* MgSn$_2$O$_3$ (C2/m): r²SCAN volume 17.1 A^3/atom
* NiI3 (R-3), sheet, 2 layers: r²SCAN+rVV10 work function φ 5.90 eV
* (11$\bar{2}$0) VZrCN surface (R$\bar{3}$m), 6.2 Å thin film: HSE mean density of states in a window of roughly ±0.2 eV centred on E$_F$ 0.393 states/eV per atom
* LiAgPbMnCl6 (R3): r²SCAN average electron effective mass 1.54 m₀